At the DFT (PBEsol) level, TiMoCSn in Pmm2, orthorhombic (P = 6 GPa) shows a distance from Mo to its farthest first-shell neighbor of 1.956 Å and a (V − V$_0$)/V$_0$ of -5.431 %.

At the r²SCAN+D3(BJ) level, Mo$_4$Se$_5$S$_3$ in Cm, monoclinic (uniaxial strain ε = +1% along [010]) shows a distance from Mo to its farthest first-shell neighbor of 2.535 Å and a mean transverse normal strain of -0.215 %.

According to DFT (PBEsol), W$_3$MoO$_{12}$ in Pmm2, orthorhombic (-3% equibiaxial strain in (001)) has a distance from Mo to its farthest first-shell neighbor of 1.855 Å and an out-of-plane strain normal to (001) of 3.703 %.

According to r2SCAN meta-GGA, Mo$_2$GeSi$_3$ in Amm2, orthorhombic has a distance from Mo to its farthest first-shell neighbor of 2.708 Å.

According to PBE+D3(BJ), Mo3ReS8 in Pmm2 (-0.5% uniaxial strain along [001]) has a distance from Mo to its farthest first-shell neighbor of 2.433 Å and a mean transverse normal strain of 0.079 %.

At the rev-vdW-DF2 level, W3MoTe8 in Pmm2 (+3% biaxial strain in the (010) plane) shows a distance from Mo to its farthest first-shell neighbor of 2.756 Å and an out-of-plane strain normal to (010) of -1.500 %.

According to DFT (PBE), WMo in Cmmm has a distance from Mo to its farthest first-shell neighbor of 2.750 Å.

According to DFT (PBEsol), WMo$_3$N$_4$ in Fmm2, orthorhombic has a distance from Mo to its farthest first-shell neighbor of 2.194 Å.

According to DFT (PBE), TiMo2CrB4 in Amm2 (-1% biaxial strain in the (100) plane) has a distance from Mo to its farthest first-shell neighbor of 2.384 Å and an out-of-plane strain normal to (100) of 0.517 %.

According to DFT (PBE), V$_2$TaMoO$_8$ in Cmmm, orthorhombic has a distance from Mo to its farthest first-shell neighbor of 2.026 Å.

At the PBE+D3(BJ) level, Nb$_2$Mo$_2$Se$_5$Te$_3$ in Pm, monoclinic (uniaxial strain ε = +0.8% along [001]) shows a distance from Mo to its farthest first-shell neighbor of 2.723 Å and a mean transverse normal strain of -0.133 %.

At the rev-vdW-DF2 level, WMoO$_6$ in P2$_1$/m, monoclinic (uniaxial strain ε = -2% along [001]) shows a distance from Mo to its farthest first-shell neighbor of 2.106 Å and a mean transverse normal strain of 0.151 %.

At the DFT (PBEsol) level, MoNbTi$_2$O$_8$ in C2/m, monoclinic (P = 2 GPa) shows a distance from Mo to its farthest first-shell neighbor of 2.024 Å and a (V − V$_0$)/V$_0$ of -0.842 %.

At the PBE+D3(BJ) level, NbWMo$_2$S$_8$ in Cm, monoclinic (P = 3 GPa) shows a distance from Mo to its farthest first-shell neighbor of 2.404 Å and a (V − V$_0$)/V$_0$ of -4.545 %.

At the DFT (PBE) level, TaNbMo2P4 in Imm2 shows a distance from Mo to its farthest first-shell neighbor of 2.472 Å.

According to r²SCAN+D3(BJ), WMoS$_4$ in Cm, monoclinic (-3.6% equibiaxial strain in (100)) has a distance from Mo to its farthest first-shell neighbor of 2.383 Å and an out-of-plane strain normal to (100) of 1.941 %.

According to r2SCAN meta-GGA, WMoIrPt in Pmm2, orthorhombic (uniaxial strain ε = +2% along [001]) has a distance from Mo to its farthest first-shell neighbor of 2.848 Å and a mean transverse normal strain of -0.455 %.

According to rev-vdW-DF2, WMo$_3$Se$_8$ in Pmm2, orthorhombic (uniaxial strain ε = +2.25% along [100]) has a distance from Mo to its farthest first-shell neighbor of 2.553 Å and a mean transverse normal strain of -0.461 %.

According to r2SCAN meta-GGA, WMoN$_2$ in Imm2, orthorhombic (uniaxial strain ε = -0.5% along [100]) has a distance from Mo to its farthest first-shell neighbor of 2.208 Å and a mean transverse normal strain of 0.107 %.

At the DFT (PBEsol) level, W2MoSi6 in Fmmm (+1.5% uniaxial strain along [001]) shows a distance from Mo to its farthest first-shell neighbor of 2.632 Å and a mean transverse normal strain of -0.194 %.

At the r2SCAN meta-GGA level, Nb3Mo3AgAl in Pmm2 (-1.2% uniaxial strain along [010]) shows a distance from Mo to its farthest first-shell neighbor of 3.174 Å and a mean transverse normal strain of 0.304 %.

According to DFT (PBE), Ti$_3$MoCo$_2$ in Fmm2, orthorhombic has a distance from Mo to its farthest first-shell neighbor of 3.204 Å.

At the r2SCAN meta-GGA level, Ti5MoN6 in C2/m (-3.6% uniaxial strain along [001]) shows a distance from Mo to its farthest first-shell neighbor of 2.167 Å and a mean transverse normal strain of 0.985 %.

At the DFT (PBE) level, Mo2C in Pbcn (+1% biaxial strain in the (001) plane) shows a distance from Mo to its farthest first-shell neighbor of 2.139 Å and an out-of-plane strain normal to (001) of -0.798 %.

According to DFT (PBEsol), Bi$_2$MoO$_6$ in Cmce, orthorhombic has a distance from Mo to its farthest first-shell neighbor of 1.924 Å.

According to r2SCAN meta-GGA, NbMoGe$_2$Si$_2$ in Pm, monoclinic (+1.5% equibiaxial strain in (001)) has a distance from Mo to its farthest first-shell neighbor of 2.756 Å and an out-of-plane strain normal to (001) of -0.647 %.

At the r2SCAN meta-GGA level, MoV$_3$O$_8$ in Cm, monoclinic (P = 3 GPa) shows a distance from Mo to its farthest first-shell neighbor of 2.158 Å and a (V − V$_0$)/V$_0$ of -1.561 %.

At the DFT (PBE) level, TiMoNb$_3$Ru$_5$ in Pm, monoclinic (uniaxial strain ε = +2% along [100]) shows a distance from Mo to its farthest first-shell neighbor of 2.688 Å and a mean transverse normal strain of -0.665 %.

At the rev-vdW-DF2 level, WMoSe2Te2 in Cm (-2.4% uniaxial strain along [010]) shows a distance from Mo to its farthest first-shell neighbor of 2.733 Å and a mean transverse normal strain of 0.485 %.

At the r2SCAN meta-GGA level, ZrMoSiGe in Pmmm (at 12 GPa) shows a distance from Mo to its farthest first-shell neighbor of 2.996 Å and a (V − V$_0$)/V$_0$ of -6.858 %.

At the DFT (PBE) level, HfW3Mo2N6 in C2/m (at 4 GPa) shows a distance from Mo to its farthest first-shell neighbor of 2.265 Å and a (V − V$_0$)/V$_0$ of -1.148 %.

According to rev-vdW-DF2, MoSO$_6$ in Pmn2$_1$, orthorhombic (P = 0.5 GPa) has a distance from Mo to its farthest first-shell neighbor of 1.864 Å and a (V − V$_0$)/V$_0$ of -2.247 %.